Computed values

Formula, Space group, Method, Result
Sr2MoOS3, Immm, r2SCAN, cell volume per atom 20.9 A^3/atom
Ti5Si2O, #55, r2SCAN, net spin moment 0.00 Bohr magnetons per atom